With r²SCAN+rVV10, we obtain for lead on the tantalum site in Ba2LaTaO6 [C2/m] (1 in 4) a net spin magnetisation per cell of 1 μ_B and a largest local spin magnetic moment μ_spin of 0.158 μ_B.
Calculations on indium on the silicon site in CaMoSiO5 [C2/c] (1 in 4) with r²SCAN+D3(BJ)-ATM yield a net spin magnetisation per cell of 7 μ_B and a largest local spin magnetic moment μ_spin of 1.153 μ_B.
Calculations on a neutral missing oxygen atom (site 3 of 4) in Mg3Zn4O7 [Imm2] (28-atom cell, from the pure elements) with DFT-PBEsol yield an E_f of 4.29 eV.
With DFT-HSE06, we obtain for rubidium on the potassium site in rinneite (K3NaFeCl6) (1 in 12) (remark: doubtful: the cells may differ in a second way, such as a distortion that only some of them made, so their differences needn't come from the stated change) a calculated largest gap near E_F of 3.898 eV and a calculated energy separation between the highest filled and lowest empty states of 3.898 eV.
Calculations on Mg5MnPt6 (001) [Immm] (18.7 Å film) with DFT-r2SCAN yield a γ_surf of 1.58 J/m^2.
With DFT (LDA), we obtain for CaMg2InO [P4/mmm] a V/N of 17.6 Å3/atom.
Calculations on Zr3Ti3Sn2Si [P-62m] with vdW-DF3-opt1 yield a heat of formation of -0.66 eV atom⁻¹.
Calculations on Ta4Ni5Sn5 [I-4] with optB88-vdW yield a calculated largest gap near E_F of 0.515 eV and a calculated energy separation between the highest filled and lowest empty states of 0.515 eV.
Calculations on CuIn3 (010) [P21/m] (7.9 Å film) with HSEsol yield a WF of 3.98 eV.
With DFT-HSE06, we obtain for Fe substituting for Co (next to 4 Al and 4 Co) in Co3Al [Fm-3m] (1 in 24) an electronic density of states near the Fermi level (within about 0.4 eV) of 0.326 states/eV per atom, a spin polarization ratio near the Fermi energy of -34.88 %, a net spin magnetisation per cell of 44.18 μ_B and a largest local spin magnetic moment μ_spin of 3.062 μ_B.
With DFT (LDA), we obtain for germanium on the selenium site (site 1 of 2) in 4Hb-tantalum diselenide (1 in 24) an electronic density of states near the Fermi level (within about 0.4 eV) of 0.561 states/eV per atom.
Calculations on a neutral As vacancy (site 1 of 7) in In4Ga2AlAs7 [Cm] (42-atom cell, from the pure elements) with PET-OMat-S+D3(BJ) (machine-learned potential) yield an E_f of 1.93 eV.
Calculations on K2MgSnS4 [I-42m] with GAM yield an average electron effective mass of 0.40 m_e.
With SevenNet-l3i5 (machine-learned potential), we obtain for InSb2O4Br [P4/mmm] a V/N of 16.5 Å3/atom.
With vdW-DF3-opt1, we obtain for Tl4InBr5 (100) [I4/m] (15.5 Å film) an ionization potential (IP) of 5.39 eV.
With TASK, we obtain for a neutral missing selenium atom (site 2 of 3) in Ca4MgSe5 [R-3m] (40-atom cell) a calculated largest gap near E_F of 2.041 eV and a calculated energy separation between the highest filled and lowest empty states of 1.208 eV.
Calculations on a neutral missing sulfur atom (site 3 of 3) in MgZn3S3Te [Pm] (32-atom cell) with DFT-PBEsol yield a calculated largest gap near E_F of 1.055 eV and a calculated energy separation between the highest filled and lowest empty states of 1.055 eV.
Calculations on antimony on the sulfur site (site 1 of 2) in a sheet of ZrS2Br2 (8.33% Sb) with HISS yield a calculated largest gap near E_F of 1.472 eV, a calculated energy separation between the highest filled and lowest empty states of 1.472 eV, a net spin magnetisation per cell of 1 μ_B and a largest local spin magnetic moment μ_spin of 0.179 μ_B.
With DFT-HSE06, we obtain for a film with its surfaces parallel to the (110) planes of LaSb (lanthanum antimonide) (about 15 Å thick, with Y for the outermost La) a calculated electronic band gap of 0.00 eV.
Calculations on the (11-20) surface of SrCuO6I [P312] (7.7 Å film) with DFT-PBEsol yield a net magnetization of 0.07 μB per atom.
Calculations on Sb6TeO12 [R-3] with r²SCAN+D3(BJ) (remark: doubtful) yield an average electron effective mass of 1.84 m_e.
Calculations on niobium on the lead site (site 1 of 2) in Pb3O4 (lead tetroxide) [Pbam] (1 in 12) with DFT-HSE06 (remark: doubtful: the run may have ended in a false, metastable or unconverged electronic or spin state) yield a calculated largest gap near E_F of 0.502 eV, a calculated energy separation between the highest filled and lowest empty states of 0.000 eV, a net spin magnetisation per cell of 0.000 μ_B and a largest local spin magnetic moment μ_spin of 0.000 μ_B. In the lab, undoped Pb3O4 (red lead, P42/mbc) shows a band gap of 2.14 eV.
Calculations on 2H-tantalum(IV) sulfide [P63/mmc] with DFT-r2SCAN (remark: doubtful: the cell's symmetry or starting geometry may have kept it from a lower structure) yield an electronic density of states near the Fermi level (within about 0.4 eV) of 0.611 states/eV per atom.
With SG4, we obtain for BaTeS3 (001) [Pnma] (11.0 Å film) a calculated electronic band gap of 1.93 eV.